SrCoOSe (space group P63mc) was studied in r2SCAN, where its average phonon frequency of the Sr atoms equals 130 cm^-1, its average phonon frequency of the Co atoms equals 185 cm^-1, its average phonon frequency of the O atoms equals 380 cm^-1 and its average phonon frequency of the Se atoms equals 145 cm^-1. Within r²SCAN+rVV10, AgOF2 (space group C2) is found to have a mean vibrational frequency of 258 cm^-1, a Debye characteristic temperature from the first moment of the phonon spectrum of 494 K, a maximum phonon gap width Δω_max of 1140 cm^-1, a vibrational energy at 0 K of 47.9 meV/atom and a specific heat c_v at 298 K of 0.534 J/g·K. Nb4Co5Bi5 (space group I-4) was studied in r2SCAN, where its average phonon frequency of the Nb atoms equals 183 cm^-1, its average phonon frequency of the Co atoms equals 224 cm^-1 and its average phonon frequency of the Bi atoms equals 113 cm^-1. Within r2SCAN, Ni20Al3B6 (space group Fm-3m) is found to have an average phonon frequency of the Ni atoms of 223 cm^-1, an average phonon frequency of the Al atoms of 268 cm^-1 and an average phonon frequency of the B atoms of 519 cm^-1.